At the r²SCAN level, monoclinic Na3BP2O8(021) surface (C2/c) (remark: perhaps lowered by a distortion) shows a surface energy of 0.64 J/m².

According to r²SCAN, Ag2ZnSnS4 (I-42m) has an energy of formation of -0.48 eV per atom.

At the r2SCAN+DMFT at 600 K with a fixed double counting, paramagnetic level, rhombohedral Ta4Nb2Mn7 (R-3m) (double counting: fixed, bands: r2scan, kelvin: 600) shows a paramagnet's gap by DMFT of 0.0 eV and a paramagnet's largest lasting local moment along one axis by DMFT of 0.70 μB.

At the r2SCAN0 level, orthorhombic CsPO3 (Pbcm) shows a volume of 20.6 Å³ per atom.